Compound, Space group, Case, Theory, Isotropic part of the ¹⁷O hyperfine tensor [MHz], ¹⁷O dipolar hyperfine coupling T (A∥ = a_iso + 2T) [MHz], Electric quadrupole interaction constant eQV_zz/h of O-17 [MHz], ∫(ρ↑ − ρ↓) dV over the atom's Voronoi cell [electrons]
α-Al2O3, -, "Co substituting for Al (CoAl), charge +1, spin 1/2, about C3 symmetry, nucleus: O with 4 Al at 1.83 to 1.98 Å, 3.79 Å from the atom with the most spin, mean of 3 alike", PBEsol on HSE06 geometries, -0.58, -0.52, 2.17, 0.002
monoclinic HfO2, P21/c, "Os on Hf's site, charge +3, spin 1/2, about C1 symmetry, nucleus: O with 1 Os at 1.96 Å and 2 Hf at 2.14 to 2.16 Å, 1.96 Å from the atom with the most spin", PBEsol on HSE06 geometries, -0.94, -5.39, -6.03, 0.030